Calculated properties

[r²SCAN] Hf2ZrNbN4 (I-4m2), neutral N vacancy (V_N) (next to 3 Hf, 1 Nb and 2 Zr), 32-site supercell: density of states within about 0.4 eV of the Fermi level = 0.364 states/eV per atom
[HSE06] MgAg6Al (P-6m2) (remark: doubtful): density of states within about 0.4 eV of the Fermi level = 0.261 states/eV per atom
[GGA-PBEsol] Y4AsSe3 (Cmmm), neutral Se interstitial, 32-atom cell: density of states within about 0.4 eV of the Fermi level = 0.367 states/eV per atom
[GGA-PBEsol] Nb2MnPd (P4/mmm), Pt substituting for Pd, 1 in 8: density of states within about 0.4 eV of the Fermi level = 0.836 states/eV per atom
[GGA-PBEsol] Sr3Pt4Ge2 (C2/m): density of states within about 0.4 eV of the Fermi level = 0.427 states/eV per atom
[WC] HfRhP (P31m): density of states within about 0.4 eV of the Fermi level = 0.467 states/eV per atom
[GGA-PBEsol] PtAuGa2 (Pmc21): density of states within about 0.4 eV of the Fermi level = 0.272 states/eV per atom, shear modulus (Hill average) = 42.46 GPa, Young's modulus (Hill average) = 115.2 GPa, Poisson's ratio (Hill average) = 0.356, longitudinal speed of sound in a polycrystal = 3.764 km/s, transverse speed of sound in a polycrystal = 1.779 km/s
[r²SCAN] Sc5Ir3 (P-1), neutral Ir vacancy (V_Ir) (9-fold site), 32-site supercell: density of states within about 0.4 eV of the Fermi level = 0.756 states/eV per atom
[HSE06] Sr2CuO2ClI (I4mm), neutral Cu antisite on the Sr site (Cu_Sr) (site 2 of 2), 35-site supercell: density of states within about 0.4 eV of the Fermi level = 0.138 states/eV per atom
[HSE06] ZrTi2TaN4 (P2/m), N-site C (C_N) (next to 2 Ta, 3 Ti and 1 Zr), site fraction 1/16: density of states within about 0.4 eV of the Fermi level = 0.297 states/eV per atom
[optB86b-vdW] Al4Zr2C5 (R-3m), Zr-site Bi (Bi_Zr), site fraction 1/6: density of states within about 0.4 eV of the Fermi level = 0.224 states/eV per atom
[GGA-PBEsol] Ni3CuAl2 (Cmmm), neutral Al vacancy, 36-atom cell: density of states within about 0.4 eV of the Fermi level = 0.532 states/eV per atom
[MS-B86bl] Cu3Sn (P63/mmc), Sn-site Ir (Ir_Sn), site fraction 1/6: density of states within about 0.4 eV of the Fermi level = 0.351 states/eV per atom
[r²SCAN+rVV10] Pt2SbSe3 (P-3), Sb-site Mn (Mn_Sb), site fraction 1/6: density of states within about 0.4 eV of the Fermi level = 0.354 states/eV per atom, spin polarisation near the Fermi level = -1.63 %, net spin moment of the cell = 4.551 μB, largest spin moment on one atom = 4.547 μB
[r²SCAN+SOC] Mg2Rh2Zn (P4/mbm), neutral Mg interstitial (Mg_i), 40-site supercell: density of states within about 0.4 eV of the Fermi level = 0.360 states/eV per atom
[HSE06] SrAg8Ga4 (C2/m), neutral Ga vacancy, 26-atom cell: density of states within about 0.4 eV of the Fermi level = 0.283 states/eV per atom